DFT results

According to vdW-DF3-opt1, SiGeC3 (Cm) (remark: doubtful: it includes the strain energy of another functional's geometry) has an E_f of 0.40 eV atom⁻¹. According to r2SCAN+rVV10, trigonal CoMgK2H6 (P-3m1, No. 164) has an E_f of -0.28 eV atom⁻¹. At the DFT (r2SCAN) level, orthorhombic In4CdRh6Mn (Cmmm, No. 65) shows an E_f of -0.47 eV atom⁻¹. At the DFT-PBEsol level, Ag2CuSnTe4 (I-42m) shows an E_f of -0.06 eV atom⁻¹.